Task: estimate the HISS result for N_O near the a-HfO2/a-InGaZn4O7 interface (0.7 Å deep in the a-HfO2 layer measured from interface 2, bonded to 3 Hf) (remark: one site in one model; the defect moves or rebonds away from this site; includes a wider rearrangement of the stack; not converged with the cell's size; its depth differs with its charge; the same calculation in HSE06 missed its lab check).
Answer: transition level above valence band of amorphous InGaZn4O7 (+5/+4) 2.20 eV

Q: What does HSE06 hybrid DFT give for N_O near the a-Al2O3/a-InGaZn4O7 interface (depth in a-InGaZn4O7 = 2.2 Å, relative to interface 1) (remark: one site in one model; a metastable level; includes a wider rearrangement of the stack; this method missed its lab check)?
A: The transition level above valence band of amorphous InGaZn4O7 (+3/+2) is 1.22 eV.